Relaxed structures from a DFT study of an ordered alloy with In on 1 of 16 Ge sites in Ge (Fd-3m); neutral Ge15In cell of symmetry F-43m, in shear on (111) along [11-2]

They can include metastable forms, forms that only their symmetry keeps from distorting, and reference structures, such as a clean host or a free molecule. Many lattices were held, and may come from another functional.

The crystal with its guest (Ge15In), relaxed in r2SCAN with the lattice free:
{"group": "R3m", "cell": {"a": 8.122, "c": 19.897}, "sites": [["Ge", "3a", 0, 0, 0.1285], ["Ge", "3a", 0, 0, 0.5], ["Ge", "3a", 0, 0, 0.625], ["Ge", "9b", 0, 0.5, 0.125], ["Ge", "9b", 0.0021, 0.501, 0.9995], ["Ge", "9b", 0.1677, 0.3354, 0.8339], ["Ge", "9b", 0.1714, 0.3429, 0.9571], ["In", "3a", 0, 0, 0]]}

The crystal with its guest (Ge15In), relaxed in r2SCAN with its shear strain held at 1.4% and its other strains free:
{"group": "Cm", "cell": {"a": 13.996, "b": 8.135, "c": 8.167, "beta": 125.51}, "sites": [["Ge", "2a", 0.0014, 0.5, 0.0012], ["Ge", "2a", 0.3719, 0.5, 0.6147], ["Ge", "2a", 0.372, 0.5, 0.1299], ["Ge", "2a", 0.375, 0, 0.1251], ["Ge", "2a", 0.375, 0, 0.6249], ["Ge", "2a", 0.4984, 0.5, 0.4983], ["Ge", "2a", 0.4998, 0, 0.4996], ["Ge", "4b", 0.1252, 0.2502, 0.6252], ["Ge", "4b", 0.1285, 0.2573, 0.1289], ["Ge", "4b", 0.2498, 0.2516, 0.0012], ["Ge", "4b", 0.2499, 0.2517, 0.4982], ["In", "2a", 0.4996, 0.5, 0.9991]]}

The crystal with its guest (Ge15In), relaxed in r2SCAN with its shear strain held at 3.5% and its other strains free:
{"group": "Cm", "cell": {"a": 13.903, "b": 8.16, "c": 8.241, "beta": 125.92}, "sites": [["Ge", "2a", 0.0012, 0.5, 0.0007], ["Ge", "2a", 0.3725, 0.5, 0.615], ["Ge", "2a", 0.3727, 0.5, 0.1314], ["Ge", "2a", 0.375, 0, 0.6251], ["Ge", "2a", 0.3751, 0, 0.1255], ["Ge", "2a", 0.4983, 0.5, 0.4982], ["Ge", "2a", 0.4996, 0, 0.4993], ["Ge", "4b", 0.1255, 0.2503, 0.6256], ["Ge", "4b", 0.1285, 0.2575, 0.1293], ["Ge", "4b", 0.2496, 0.2515, 0.0008], ["Ge", "4b", 0.2498, 0.2517, 0.4978], ["In", "2a", 0.4989, 0.5, 0.9977]]}

The crystal with its guest (Ge15In), relaxed in r2SCAN with its shear strain held at 7% and its other strains free:
{"group": "Cm", "cell": {"a": 13.764, "b": 8.199, "c": 8.366, "beta": 126.72}, "sites": [["Ge", "2a", 0.0007, 0.5, 0.0001], ["Ge", "2a", 0.3736, 0.5, 0.6152], ["Ge", "2a", 0.3739, 0.5, 0.1338], ["Ge", "2a", 0.3751, 0, 0.126], ["Ge", "2a", 0.3751, 0, 0.6251], ["Ge", "2a", 0.4985, 0.5, 0.4981], ["Ge", "2a", 0.4992, 0, 0.4987], ["Ge", "4b", 0.1262, 0.2508, 0.6265], ["Ge", "4b", 0.1283, 0.2578, 0.1297], ["Ge", "4b", 0.2492, 0.2516, 0.0004], ["Ge", "4b", 0.2494, 0.2518, 0.4972], ["In", "2a", 0.4976, 0.5, 0.9956]]}

The crystal with its guest (Ge15In), relaxed in r2SCAN with its shear strain held at 10.5% and its other strains free:
{"group": "Cm", "cell": {"a": 13.636, "b": 8.247, "c": 8.489, "beta": 127.65}, "sites": [["Ge", "2a", 0.0002, 0.5, 0.9995], ["Ge", "2a", 0.3743, 0.5, 0.6146], ["Ge", "2a", 0.375, 0.5, 0.1359], ["Ge", "2a", 0.3751, 0, 0.1263], ["Ge", "2a", 0.3751, 0, 0.6248], ["Ge", "2a", 0.4988, 0, 0.4982], ["Ge", "2a", 0.4993, 0.5, 0.4987], ["Ge", "4b", 0.1271, 0.2513, 0.6276], ["Ge", "4b", 0.1277, 0.2579, 0.1293], ["Ge", "4b", 0.249, 0.2519, 0.0005], ["Ge", "4b", 0.2491, 0.2519, 0.4966], ["In", "2a", 0.4963, 0.5, 0.9939]]}

The crystal with its guest (Ge15In), relaxed in r2SCAN with its shear strain held at 14% and its other strains free:
{"group": "Cm", "cell": {"a": 13.535, "b": 8.29, "c": 8.619, "beta": 128.67}, "sites": [["Ge", "2a", 0.3751, 0, 0.6244], ["Ge", "2a", 0.3751, 0.5, 0.6147], ["Ge", "2a", 0.3753, 0, 0.1268], ["Ge", "2a", 0.3765, 0.5, 0.138], ["Ge", "2a", 0.4983, 0, 0.4978], ["Ge", "2a", 0.4992, 0, 0.9985], ["Ge", "2a", 0.4995, 0.5, 0.4992], ["Ge", "4b", 0.1276, 0.2583, 0.129], ["Ge", "4b", 0.128, 0.2517, 0.6287], ["Ge", "4b", 0.2484, 0.2519, 0.4959], ["Ge", "4b", 0.2488, 0.252, 0.0005], ["In", "2a", 0.4952, 0.5, 0.9926]]}

The crystal with its guest (Ge15In), relaxed in r2SCAN with its shear strain held at 17.5% and its other strains free:
{"group": "Cm", "cell": {"a": 13.451, "b": 8.329, "c": 8.752, "beta": 129.73}, "sites": [["Ge", "2a", 0.3755, 0, 0.6243], ["Ge", "2a", 0.3756, 0, 0.1275], ["Ge", "2a", 0.3764, 0.5, 0.6149], ["Ge", "2a", 0.3774, 0.5, 0.1388], ["Ge", "2a", 0.4979, 0, 0.9974], ["Ge", "2a", 0.4979, 0, 0.4975], ["Ge", "2a", 0.4996, 0.5, 0.4987], ["Ge", "4b", 0.1276, 0.2588, 0.1292], ["Ge", "4b", 0.129, 0.2517, 0.6297], ["Ge", "4b", 0.248, 0.2521, 0.4957], ["Ge", "4b", 0.2481, 0.2521, 0], ["In", "2a", 0.4943, 0.5, 0.9915]]}

The crystal with its guest (Ge15In), relaxed in r2SCAN with its shear strain held at 21% and its other strains free:
{"group": "Cm", "cell": {"a": 13.376, "b": 8.368, "c": 8.884, "beta": 130.84}, "sites": [["Ge", "2a", 0.0003, 0, 0.4995], ["Ge", "2a", 0.3758, 0, 0.1283], ["Ge", "2a", 0.3761, 0, 0.6245], ["Ge", "2a", 0.3776, 0.5, 0.6151], ["Ge", "2a", 0.3782, 0.5, 0.141], ["Ge", "2a", 0.4964, 0, 0.9961], ["Ge", "2a", 0.4972, 0, 0.4968], ["Ge", "4b", 0.1276, 0.2594, 0.1291], ["Ge", "4b", 0.1303, 0.2522, 0.6305], ["Ge", "4b", 0.2473, 0.252, 0.9992], ["Ge", "4b", 0.2476, 0.2521, 0.4952], ["In", "2a", 0.4929, 0.5, 0.9907]]}

The crystal with its guest (Ge15In), relaxed in r2SCAN with its shear strain held at 24.5% and its other strains free:
{"group": "Cm", "cell": {"a": 13.306, "b": 8.4, "c": 9.013, "beta": 131.97}, "sites": [["Ge", "2a", 0.0014, 0, 0.5002], ["Ge", "2a", 0.3764, 0, 0.1295], ["Ge", "2a", 0.3765, 0, 0.6247], ["Ge", "2a", 0.3787, 0.5, 0.6143], ["Ge", "2a", 0.3793, 0.5, 0.1429], ["Ge", "2a", 0.4944, 0, 0.9943], ["Ge", "2a", 0.4965, 0, 0.4962], ["Ge", "4b", 0.1275, 0.2599, 0.129], ["Ge", "4b", 0.132, 0.2528, 0.6326], ["Ge", "4b", 0.2466, 0.252, 0.9988], ["Ge", "4b", 0.2468, 0.252, 0.4944], ["In", "2a", 0.491, 0.5, 0.9884]]}

The crystal with its guest (Ge15In), relaxed in r2SCAN with its shear strain held at 28% and its other strains free:
{"group": "Cm", "cell": {"a": 13.265, "b": 8.42, "c": 9.147, "beta": 133.18}, "sites": [["Ge", "2a", 0.0025, 0, 0.5024], ["Ge", "2a", 0.3771, 0, 0.6247], ["Ge", "2a", 0.3773, 0, 0.1304], ["Ge", "2a", 0.3801, 0.5, 0.6151], ["Ge", "2a", 0.3809, 0.5, 0.1464], ["Ge", "2a", 0.4915, 0, 0.9913], ["Ge", "2a", 0.495, 0, 0.4949], ["Ge", "4b", 0.1284, 0.2612, 0.129], ["Ge", "4b", 0.1335, 0.2534, 0.6338], ["Ge", "4b", 0.2454, 0.2522, 0.4931], ["Ge", "4b", 0.2456, 0.2521, 0.9974], ["In", "2a", 0.4898, 0.5, 0.9885]]}

The crystal with its guest (Ge15In), relaxed in r2SCAN with its shear strain held at 31.5% and its other strains free:
{"group": "Cm", "cell": {"a": 13.231, "b": 8.439, "c": 9.28, "beta": 134.41}, "sites": [["Ge", "2a", 0.0032, 0, 0.5032], ["Ge", "2a", 0.3777, 0, 0.6247], ["Ge", "2a", 0.3779, 0, 0.1312], ["Ge", "2a", 0.3818, 0.5, 0.6156], ["Ge", "2a", 0.3824, 0.5, 0.1486], ["Ge", "2a", 0.4881, 0, 0.9881], ["Ge", "2a", 0.4933, 0, 0.4933], ["Ge", "4b", 0.1295, 0.2626, 0.1297], ["Ge", "4b", 0.1354, 0.2538, 0.6356], ["Ge", "4b", 0.244, 0.2523, 0.492], ["Ge", "4b", 0.2443, 0.2524, 0.9962], ["In", "2a", 0.4891, 0.5, 0.9885]]}

The crystal with its guest (Ge15In), relaxed in r2SCAN with its shear strain held at 35% and its other strains free:
{"group": "Cm", "cell": {"a": 13.167, "b": 8.453, "c": 9.233, "beta": 134.38}, "sites": [["Ge", "2a", 0.0001, 0.5, 0.4963], ["Ge", "2a", 0.2325, 0.5, 0.8492], ["Ge", "2a", 0.2464, 0, 0.867], ["Ge", "2a", 0.2533, 0.5, 0.3743], ["Ge", "2a", 0.2673, 0, 0.384], ["Ge", "2a", 0.5, 0.5, 0.5074], ["Ge", "2a", 0.5, 0, 0.0155], ["Ge", "4b", 0.2478, 0.252, 0.0051], ["Ge", "4b", 0.2525, 0.2478, 0.5099], ["Ge", "4b", 0.4999, 0.2365, 0.8696], ["Ge", "4b", 0.4999, 0.2539, 0.3618], ["In", "2a", 0.0004, 0, 0.0139]]}

The crystal with its guest (Ge15In), relaxed in r2SCAN with its shear strain held at 25.9% and its other strains free:
{"group": "Cm", "cell": {"a": 13.287, "b": 8.409, "c": 9.065, "beta": 132.46}, "sites": [["Ge", "2a", 0.0019, 0, 0.5012], ["Ge", "2a", 0.3766, 0, 0.6245], ["Ge", "2a", 0.3767, 0, 0.1298], ["Ge", "2a", 0.3792, 0.5, 0.6148], ["Ge", "2a", 0.38, 0.5, 0.1444], ["Ge", "2a", 0.4932, 0, 0.9931], ["Ge", "2a", 0.4959, 0, 0.4958], ["Ge", "4b", 0.1278, 0.2604, 0.1288], ["Ge", "4b", 0.1326, 0.253, 0.633], ["Ge", "4b", 0.2462, 0.2521, 0.4939], ["Ge", "4b", 0.2463, 0.252, 0.9982], ["In", "2a", 0.4907, 0.5, 0.9888]]}

The crystal with its guest (Ge15In), relaxed in PBEsol with the lattice free:
{"group": "F-43m", "cell": {"a": 11.465}, "sites": [["Ge", "4b", 0, 0, 0.5], ["Ge", "16e", 0.125, 0.125, 0.625], ["Ge", "16e", 0.1285, 0.1285, 0.1285], ["Ge", "24g", 0.0014, 0.25, 0.25], ["In", "4a", 0, 0, 0]]}

The crystal with its guest (Ge15In), relaxed in PBEsol with its shear strain held at 1.4% and its other strains free:
{"group": "Cm", "cell": {"a": 13.972, "b": 8.12, "c": 8.153, "beta": 125.52}, "sites": [["Ge", "2a", 0.0013, 0.5, 0.0011], ["Ge", "2a", 0.3719, 0.5, 0.6147], ["Ge", "2a", 0.372, 0.5, 0.1297], ["Ge", "2a", 0.375, 0, 0.6251], ["Ge", "2a", 0.375, 0, 0.1253], ["Ge", "2a", 0.4985, 0.5, 0.4984], ["Ge", "2a", 0.4999, 0, 0.4998], ["Ge", "4b", 0.1253, 0.2501, 0.6254], ["Ge", "4b", 0.1284, 0.2571, 0.1288], ["Ge", "4b", 0.2499, 0.2514, 0.0012], ["Ge", "4b", 0.2499, 0.2515, 0.4983], ["In", "2a", 0.4994, 0.5, 0.9989]]}

The crystal with its guest (Ge15In), relaxed in PBEsol with its shear strain held at 3.5% and its other strains free:
{"group": "Cm", "cell": {"a": 13.878, "b": 8.149, "c": 8.226, "beta": 125.92}, "sites": [["Ge", "2a", 0.001, 0.5, 0.0006], ["Ge", "2a", 0.3724, 0.5, 0.6147], ["Ge", "2a", 0.3728, 0.5, 0.1312], ["Ge", "2a", 0.375, 0, 0.6252], ["Ge", "2a", 0.375, 0, 0.1256], ["Ge", "2a", 0.4987, 0.5, 0.4983], ["Ge", "2a", 0.4997, 0, 0.4993], ["Ge", "4b", 0.1256, 0.2504, 0.626], ["Ge", "4b", 0.1283, 0.2573, 0.1292], ["Ge", "4b", 0.2497, 0.2514, 0.0009], ["Ge", "4b", 0.2497, 0.2515, 0.4979], ["In", "2a", 0.4987, 0.5, 0.9973]]}

The crystal with its guest (Ge15In), relaxed in PBEsol with its shear strain held at 7% and its other strains free:
{"group": "Cm", "cell": {"a": 13.743, "b": 8.184, "c": 8.353, "beta": 126.73}, "sites": [["Ge", "2a", 0.0004, 0.5, 0.9997], ["Ge", "2a", 0.3734, 0.5, 0.6149], ["Ge", "2a", 0.3742, 0.5, 0.1337], ["Ge", "2a", 0.3752, 0, 0.6252], ["Ge", "2a", 0.3753, 0, 0.1263], ["Ge", "2a", 0.4987, 0.5, 0.4982], ["Ge", "2a", 0.4993, 0, 0.4988], ["Ge", "4b", 0.1265, 0.2507, 0.627], ["Ge", "4b", 0.1282, 0.2574, 0.1295], ["Ge", "4b", 0.2492, 0.2515, 0.4971], ["Ge", "4b", 0.2493, 0.2515, 0.0005], ["In", "2a", 0.4972, 0.5, 0.9949]]}

The crystal with its guest (Ge15In), relaxed in PBEsol with its shear strain held at 10.5% and its other strains free:
{"group": "Cm", "cell": {"a": 13.616, "b": 8.236, "c": 8.475, "beta": 127.67}, "sites": [["Ge", "2a", 0.3741, 0.5, 0.6143], ["Ge", "2a", 0.3751, 0.5, 0.1355], ["Ge", "2a", 0.3753, 0, 0.625], ["Ge", "2a", 0.3754, 0, 0.1266], ["Ge", "2a", 0.4989, 0, 0.4984], ["Ge", "2a", 0.4993, 0.5, 0.4985], ["Ge", "2a", 0.4998, 0, 0.9991], ["Ge", "4b", 0.1273, 0.2512, 0.6281], ["Ge", "4b", 0.1278, 0.2576, 0.1294], ["Ge", "4b", 0.2489, 0.2515, 0.4967], ["Ge", "4b", 0.249, 0.2516, 0.0005], ["In", "2a", 0.496, 0.5, 0.9932]]}

The crystal with its guest (Ge15In), relaxed in PBEsol with its shear strain held at 14% and its other strains free:
{"group": "Cm", "cell": {"a": 13.512, "b": 8.281, "c": 8.602, "beta": 128.7}, "sites": [["Ge", "2a", 0.375, 0.5, 0.6139], ["Ge", "2a", 0.3756, 0, 0.625], ["Ge", "2a", 0.3757, 0, 0.1272], ["Ge", "2a", 0.3762, 0.5, 0.1373], ["Ge", "2a", 0.4984, 0, 0.4978], ["Ge", "2a", 0.4989, 0, 0.9982], ["Ge", "2a", 0.4998, 0.5, 0.4989], ["Ge", "4b", 0.1277, 0.2579, 0.1293], ["Ge", "4b", 0.1283, 0.2516, 0.6292], ["Ge", "4b", 0.2484, 0.2515, 0.4962], ["Ge", "4b", 0.2486, 0.2516, 0.0003], ["In", "2a", 0.4946, 0.5, 0.9917]]}

The crystal with its guest (Ge15In), relaxed in PBEsol with its shear strain held at 17.5% and its other strains free:
{"group": "Cm", "cell": {"a": 13.42, "b": 8.322, "c": 8.73, "beta": 129.78}, "sites": [["Ge", "2a", 0.0006, 0, 0.4997], ["Ge", "2a", 0.3758, 0, 0.6247], ["Ge", "2a", 0.376, 0, 0.1279], ["Ge", "2a", 0.376, 0.5, 0.6138], ["Ge", "2a", 0.3772, 0.5, 0.1393], ["Ge", "2a", 0.4974, 0, 0.9967], ["Ge", "2a", 0.4977, 0, 0.4972], ["Ge", "4b", 0.1277, 0.2585, 0.1293], ["Ge", "4b", 0.1295, 0.2521, 0.6303], ["Ge", "4b", 0.2478, 0.2516, 0.4957], ["Ge", "4b", 0.248, 0.2517, 0.9998], ["In", "2a", 0.4933, 0.5, 0.9905]]}

The crystal with its guest (Ge15In), relaxed in PBEsol with its shear strain held at 21% and its other strains free:
{"group": "Cm", "cell": {"a": 13.34, "b": 8.358, "c": 8.859, "beta": 130.88}, "sites": [["Ge", "2a", 0.0016, 0, 0.5008], ["Ge", "2a", 0.3761, 0, 0.6244], ["Ge", "2a", 0.3762, 0, 0.1286], ["Ge", "2a", 0.3775, 0.5, 0.6143], ["Ge", "2a", 0.3784, 0.5, 0.1416], ["Ge", "2a", 0.4952, 0, 0.9946], ["Ge", "2a", 0.4967, 0, 0.4961], ["Ge", "4b", 0.128, 0.2595, 0.1294], ["Ge", "4b", 0.1309, 0.2527, 0.6316], ["Ge", "4b", 0.2471, 0.2518, 0.495], ["Ge", "4b", 0.2472, 0.2518, 0.9989], ["In", "2a", 0.4922, 0.5, 0.9898]]}

The crystal with its guest (Ge15In), relaxed in PBEsol with its shear strain held at 28% and its other strains free:
{"group": "Cm", "cell": {"a": 13.225, "b": 8.388, "c": 9.118, "beta": 133.24}, "sites": [["Ge", "2a", 0.0043, 0, 0.5042], ["Ge", "2a", 0.3779, 0, 0.6253], ["Ge", "2a", 0.3782, 0, 0.1311], ["Ge", "2a", 0.3806, 0.5, 0.6149], ["Ge", "2a", 0.3809, 0.5, 0.1473], ["Ge", "2a", 0.4889, 0, 0.9887], ["Ge", "2a", 0.4943, 0, 0.4941], ["Ge", "4b", 0.1294, 0.2616, 0.1299], ["Ge", "4b", 0.1352, 0.254, 0.6353], ["Ge", "4b", 0.2445, 0.2518, 0.4921], ["Ge", "4b", 0.2445, 0.2517, 0.9964], ["In", "2a", 0.4877, 0.5, 0.9869]]}

The crystal with its guest (Ge15In), relaxed in PBEsol with its shear strain held at 24.5% and its other strains free:
{"group": "Cm", "cell": {"a": 13.277, "b": 8.38, "c": 8.99, "beta": 132.03}, "sites": [["Ge", "2a", 0.0026, 0, 0.5022], ["Ge", "2a", 0.3774, 0, 0.13], ["Ge", "2a", 0.3774, 0, 0.6255], ["Ge", "2a", 0.3782, 0.5, 0.6137], ["Ge", "2a", 0.3794, 0.5, 0.1442], ["Ge", "2a", 0.4931, 0, 0.9927], ["Ge", "2a", 0.4958, 0, 0.4953], ["Ge", "4b", 0.1285, 0.2601, 0.1294], ["Ge", "4b", 0.1327, 0.2532, 0.6334], ["Ge", "4b", 0.2459, 0.2514, 0.4937], ["Ge", "4b", 0.2461, 0.2515, 0.9979], ["In", "2a", 0.4895, 0.5, 0.9876]]}

The crystal with its guest (Ge15In), relaxed in RPBE with the lattice free:
{"group": "F-43m", "cell": {"a": 11.76}, "sites": [["Ge", "4b", 0, 0, 0.5], ["Ge", "16e", 0.125, 0.125, 0.625], ["Ge", "16e", 0.1285, 0.1285, 0.1285], ["Ge", "24g", 0.0017, 0.25, 0.25], ["In", "4a", 0, 0, 0]]}

The crystal with its guest (Ge15In), relaxed in RPBE with its shear strain held at 1.4% and its other strains free:
{"group": "Cm", "cell": {"a": 14.342, "b": 8.334, "c": 8.369, "beta": 125.52}, "sites": [["Ge", "2a", 0.0016, 0.5, 0.0014], ["Ge", "2a", 0.3719, 0.5, 0.6147], ["Ge", "2a", 0.372, 0.5, 0.1297], ["Ge", "2a", 0.375, 0, 0.625], ["Ge", "2a", 0.3751, 0, 0.1253], ["Ge", "2a", 0.4982, 0.5, 0.4981], ["Ge", "2a", 0.4999, 0, 0.4998], ["Ge", "4b", 0.1252, 0.2502, 0.6253], ["Ge", "4b", 0.1285, 0.2572, 0.1288], ["Ge", "4b", 0.2499, 0.2517, 0.0014], ["Ge", "4b", 0.2499, 0.2518, 0.498], ["In", "2a", 0.4995, 0.5, 0.999]]}

The crystal with its guest (Ge15In), relaxed in RPBE with its shear strain held at 3.5% and its other strains free:
{"group": "Cm", "cell": {"a": 14.244, "b": 8.355, "c": 8.442, "beta": 125.93}, "sites": [["Ge", "2a", 0.0013, 0.5, 0.001], ["Ge", "2a", 0.3725, 0.5, 0.6149], ["Ge", "2a", 0.3728, 0.5, 0.1313], ["Ge", "2a", 0.3751, 0, 0.625], ["Ge", "2a", 0.3751, 0, 0.1257], ["Ge", "2a", 0.4982, 0.5, 0.498], ["Ge", "2a", 0.4997, 0, 0.4994], ["Ge", "4b", 0.1255, 0.2503, 0.6257], ["Ge", "4b", 0.1283, 0.2574, 0.1291], ["Ge", "4b", 0.2497, 0.2517, 0.0011], ["Ge", "4b", 0.2497, 0.2518, 0.4976], ["In", "2a", 0.4988, 0.5, 0.9976]]}

The crystal with its guest (Ge15In), relaxed in RPBE with its shear strain held at 7% and its other strains free:
{"group": "Cm", "cell": {"a": 14.1, "b": 8.397, "c": 8.571, "beta": 126.71}, "sites": [["Ge", "2a", 0.0008, 0.5, 0.0003], ["Ge", "2a", 0.3735, 0.5, 0.615], ["Ge", "2a", 0.374, 0.5, 0.1336], ["Ge", "2a", 0.3752, 0, 0.6251], ["Ge", "2a", 0.3752, 0, 0.1263], ["Ge", "2a", 0.4982, 0.5, 0.4978], ["Ge", "2a", 0.4993, 0, 0.4989], ["Ge", "4b", 0.1262, 0.2507, 0.6266], ["Ge", "4b", 0.1282, 0.2577, 0.1294], ["Ge", "4b", 0.2493, 0.2517, 0.0007], ["Ge", "4b", 0.2494, 0.2518, 0.4971], ["In", "2a", 0.4975, 0.5, 0.9954]]}

The crystal with its guest (Ge15In), relaxed in RPBE with its shear strain held at 10.5% and its other strains free:
{"group": "Cm", "cell": {"a": 13.98, "b": 8.446, "c": 8.703, "beta": 127.63}, "sites": [["Ge", "2a", 0.0003, 0.5, 0.9998], ["Ge", "2a", 0.3741, 0.5, 0.6146], ["Ge", "2a", 0.3751, 0.5, 0.1356], ["Ge", "2a", 0.3753, 0, 0.6249], ["Ge", "2a", 0.3754, 0, 0.1267], ["Ge", "2a", 0.4987, 0.5, 0.4981], ["Ge", "2a", 0.499, 0, 0.4985], ["Ge", "4b", 0.127, 0.251, 0.6275], ["Ge", "4b", 0.1278, 0.258, 0.1293], ["Ge", "4b", 0.249, 0.2518, 0.4966], ["Ge", "4b", 0.2491, 0.2517, 0.0006], ["In", "2a", 0.4965, 0.5, 0.9939]]}

The crystal with its guest (Ge15In), relaxed in RPBE with its shear strain held at 14% and its other strains free:
{"group": "Cm", "cell": {"a": 13.871, "b": 8.487, "c": 8.834, "beta": 128.64}, "sites": [["Ge", "2a", 0.375, 0.5, 0.6143], ["Ge", "2a", 0.3755, 0, 0.6247], ["Ge", "2a", 0.3756, 0, 0.1273], ["Ge", "2a", 0.3761, 0.5, 0.1374], ["Ge", "2a", 0.4985, 0, 0.498], ["Ge", "2a", 0.4991, 0.5, 0.4985], ["Ge", "2a", 0.4994, 0, 0.9988], ["Ge", "4b", 0.1277, 0.2584, 0.1292], ["Ge", "4b", 0.1279, 0.2514, 0.6285], ["Ge", "4b", 0.2485, 0.2518, 0.4962], ["Ge", "4b", 0.2487, 0.2517, 0.0003], ["In", "2a", 0.4953, 0.5, 0.9925]]}

The crystal with its guest (Ge15In), relaxed in RPBE with its shear strain held at 17.5% and its other strains free:
{"group": "Cm", "cell": {"a": 13.786, "b": 8.526, "c": 8.97, "beta": 129.7}, "sites": [["Ge", "2a", 0.3758, 0, 0.6246], ["Ge", "2a", 0.3759, 0, 0.1279], ["Ge", "2a", 0.376, 0.5, 0.6144], ["Ge", "2a", 0.3771, 0.5, 0.1393], ["Ge", "2a", 0.4978, 0, 0.4974], ["Ge", "2a", 0.4982, 0, 0.9976], ["Ge", "2a", 0.4996, 0.5, 0.499], ["Ge", "4b", 0.1277, 0.2589, 0.1293], ["Ge", "4b", 0.1289, 0.2519, 0.6295], ["Ge", "4b", 0.248, 0.2518, 0.4958], ["Ge", "4b", 0.2481, 0.2518, 0.9997], ["In", "2a", 0.4941, 0.5, 0.9914]]}

The crystal with its guest (Ge15In), relaxed in RPBE with its shear strain held at 21% and its other strains free:
{"group": "Cm", "cell": {"a": 13.715, "b": 8.569, "c": 9.109, "beta": 130.81}, "sites": [["Ge", "2a", 0.0001, 0, 0.4995], ["Ge", "2a", 0.376, 0, 0.6243], ["Ge", "2a", 0.3761, 0, 0.1284], ["Ge", "2a", 0.3772, 0.5, 0.6147], ["Ge", "2a", 0.3781, 0.5, 0.1411], ["Ge", "2a", 0.4966, 0, 0.9961], ["Ge", "2a", 0.4971, 0, 0.4967], ["Ge", "4b", 0.1278, 0.2596, 0.1292], ["Ge", "4b", 0.1301, 0.2522, 0.6305], ["Ge", "4b", 0.2474, 0.252, 0.4953], ["Ge", "4b", 0.2475, 0.2519, 0.9992], ["In", "2a", 0.4932, 0.5, 0.9908]]}

The crystal with its guest (Ge15In), relaxed in RPBE with its shear strain held at 28% and its other strains free:
{"group": "Cm", "cell": {"a": 13.594, "b": 8.622, "c": 9.372, "beta": 133.19}, "sites": [["Ge", "2a", 0.0022, 0, 0.5021], ["Ge", "2a", 0.377, 0, 0.6242], ["Ge", "2a", 0.3771, 0, 0.1301], ["Ge", "2a", 0.3801, 0.5, 0.6151], ["Ge", "2a", 0.3807, 0.5, 0.1462], ["Ge", "2a", 0.4904, 0, 0.9902], ["Ge", "2a", 0.4947, 0, 0.4944], ["Ge", "4b", 0.1289, 0.2624, 0.1295], ["Ge", "4b", 0.1334, 0.2532, 0.6337], ["Ge", "4b", 0.2454, 0.2522, 0.4935], ["Ge", "4b", 0.2455, 0.2522, 0.9972], ["In", "2a", 0.4912, 0.5, 0.99]]}

The crystal with its guest (Ge15In), relaxed in RPBE with its shear strain held at 31.5% and its other strains free:
{"group": "Cm", "cell": {"a": 13.562, "b": 8.632, "c": 9.51, "beta": 134.41}, "sites": [["Ge", "2a", 0.0031, 0, 0.5031], ["Ge", "2a", 0.3782, 0, 0.6249], ["Ge", "2a", 0.3783, 0, 0.1318], ["Ge", "2a", 0.3818, 0.5, 0.6154], ["Ge", "2a", 0.382, 0.5, 0.1486], ["Ge", "2a", 0.4862, 0, 0.9861], ["Ge", "2a", 0.4934, 0, 0.4934], ["Ge", "4b", 0.1299, 0.264, 0.1301], ["Ge", "4b", 0.1357, 0.2535, 0.6357], ["Ge", "4b", 0.244, 0.2522, 0.492], ["Ge", "4b", 0.244, 0.2521, 0.9958], ["In", "2a", 0.4896, 0.5, 0.9893]]}

The crystal with its guest (Ge15In), relaxed in RPBE with its shear strain held at 24.5% and its other strains free:
{"group": "Cm", "cell": {"a": 13.647, "b": 8.604, "c": 9.24, "beta": 131.98}, "sites": [["Ge", "2a", 0.001, 0, 0.5006], ["Ge", "2a", 0.3762, 0, 0.624], ["Ge", "2a", 0.3763, 0, 0.1289], ["Ge", "2a", 0.3786, 0.5, 0.615], ["Ge", "2a", 0.3793, 0.5, 0.1434], ["Ge", "2a", 0.4943, 0, 0.9939], ["Ge", "2a", 0.4962, 0, 0.4956], ["Ge", "4b", 0.1282, 0.2607, 0.1292], ["Ge", "4b", 0.1315, 0.2527, 0.6319], ["Ge", "4b", 0.2466, 0.2522, 0.4946], ["Ge", "4b", 0.2467, 0.2521, 0.9983], ["In", "2a", 0.4923, 0.5, 0.9906]]}
